PET-OMat-S (machine-learned potential) gives VW in Pm-3m a mixing enthalpy (reference states: V and W, both in space group Im-3m) of -72.51 meV per atom.